Computed values

formula	system	functional	remark	quadrupole coupling eQVzz/h of ⁶⁹Ga [MHz]
GaN	Ga-site Na, charge +1, spin 3/2, about C3v symmetry, nucleus: Ga with 4 N at 1.94 to 1.95 Å, 3.45 Å from the atom with the most spin, mean of 3 alike	DD-PBE0 on HSE06 geometries	the sign means little, as η is near 1	2.16